First-principles data

gaseous AsF2Cl, name: chlorodifluoroarsine | binary-encounter-Bethe (BEB) theory on G0W0 levels//ωB97X-D3(BJ) (remark: not checked against measurements) | total electron-impact ionization cross section at 100 eV: 8.51 Å² | total electron-impact ionization cross section at 200 eV: 7.14 Å² | total electron-impact ionization cross section at 500 eV: 4.39 Å² | total electron-impact ionization cross section at 1000 eV: 2.71 Å²
gaseous ZnMe(OCH2CF3), name: methyl(2,2,2-trifluoroethoxo)zinc | binary-encounter-Bethe (BEB) theory on G0W0 levels//ωB97X-D3(BJ) (remark: not checked against measurements) | total electron-impact ionization cross section at 100 eV: 15.0 Å² | total electron-impact ionization cross section at 200 eV: 13.4 Å² | total electron-impact ionization cross section at 500 eV: 8.81 Å² | total electron-impact ionization cross section at 1000 eV: 5.64 Å²
gaseous C2HF, name: fluoroacetylene | binary-encounter-Bethe (BEB) theory on G0W0 levels//ωB97X-D3(BJ) (remark: not checked against measurements) | total electron-impact ionization cross section at 100 eV: 5.03 Å² | total electron-impact ionization cross section at 200 eV: 4.24 Å² | total electron-impact ionization cross section at 500 eV: 2.62 Å² | total electron-impact ionization cross section at 1000 eV: 1.63 Å²
gaseous GaBr2I, name: dibromoiodogallium | binary-encounter-Bethe (BEB) theory on G0W0 levels//ωB97X-D3(BJ) (remark: not checked against measurements) | total electron-impact ionization cross section at 100 eV: 15.1 Å² | total electron-impact ionization cross section at 200 eV: 11.4 Å² | total electron-impact ionization cross section at 500 eV: 6.63 Å² | total electron-impact ionization cross section at 1000 eV: 4.04 Å²